Computed values

[transition-state theory on rev-vdW-DF2//r2SCAN+rVV10] bare (0001) face of ruthenium, reaction AlMe3 → C3H8Al* + H* (by C-H scission; AlMe3 = trimethylaluminium) at a full inhibitor layer of aniline (bound by aniline → C6H6N* + ½ H2; 1.9 per nm²), surface cell area 1.57 nm², p = 10 Pa (remark: not checked against measurements; an unconfirmed saddle; assumes that the H is carried off; other bonds change too; with estimated vibrations): log10 of the net rate per site in s⁻¹, ignoring competing reactions (150 °C) = 4.5, log10 of the net rate per site in s⁻¹, ignoring competing reactions (250 °C) = 4.4, log10 of the net rate per site in s⁻¹, ignoring competing reactions (350 °C) = 4.4
[transition-state theory on r2SCAN+rVV10] amorphous Si₃N₄ with 4.3 NH₂ and 4.3 NH per 100 Å² of surface, reaction BuNH2 → C4H10N* + H* (by N-H scission, opening one of the surface's Si-N bonds; BuNH2 = butylamine), surface cell area 1.16 nm², p = 10 Pa (remark: this method missed its lab check on sticking probabilities; its edge-sharing tetrahedra may be unusually reactive; one patch of a glass that a learned potential made; the product can fall back, so it assumes a further step that takes 1 s; the slab has a lower form; with estimated vibrations): log10 of the net rate per site in s⁻¹, ignoring competing reactions (150 °C) = -10.5, log10 of the net rate per site in s⁻¹, ignoring competing reactions (250 °C) = -9.3, log10 of the net rate per site in s⁻¹, ignoring competing reactions (350 °C) = -10.0, log10 of the net rate per site in s⁻¹, ignoring competing reactions (450 °C) = -10.6
[transition-state theory on r2SCAN+rVV10] amorphous SiO2 with 4.1 OH per nm², reaction O-H* + Hf(OiPr)4 → O-Hf(OiPr)3* + iPrOH (Hf(OiPr)4 = tetraisopropoxohafnium), 1.45 nm² cell, gas at 10 Pa (remark: this method missed its lab check on sticking probabilities; a lower path may exist; one patch of a glass that a learned potential made; the slab has a lower form): log10 of the net rate per site in s⁻¹, ignoring competing reactions (150 °C) = 4.1, log10 of the net rate per site in s⁻¹, ignoring competing reactions (250 °C) = 4.1, log10 of the net rate per site in s⁻¹, ignoring competing reactions (350 °C) = 4.0, log10 of the net rate per site in s⁻¹, ignoring competing reactions (450 °C) = 3.7
[transition-state theory on ωB97M-V//r2SCAN+rVV10] a-Al₂O₃ slab with 7.2 surface OH per nm², reaction O-H* + WF6 → O-WF5* + HF at a full inhibitor layer of acetic acid (bound by AcOH + OH* → C2H3O2* + H2O; 5.4 per nm²), surface cell area 1.11 nm², p = 10 Pa (remark: not checked against measurements; an unconfirmed saddle; one patch of a glass that a learned potential made; the reference layer relaxed to a lower form; the slab has a lower form; with estimated vibrations): log10 of the net rate per site in s⁻¹, ignoring competing reactions (250 °C) = -21.5, log10 of the net rate per site in s⁻¹, ignoring competing reactions (400 °C) = -16.8, log10 of the net rate per site in s⁻¹, ignoring competing reactions (550 °C) = -13.9